DFT results

When NbAu (Pnma) is calculated with r²SCAN (remark: without LO-TO splitting), the highest Γ-point phonon frequency is 208 cm⁻¹.
When Bi<sub>2</sub>LaO<sub>4</sub>I (No. 123) is calculated with GGA-PBEsol, the bulk modulus B<sub>0</sub> is 67 GPa.